Simulation summary

Q: What does VASP (rev-vdW-DF2) give for STF-type SiO2 at 380 K and 1 bar (5% Cl2 in N2)?
A: The adsorption selectivity S_ads is 72.7.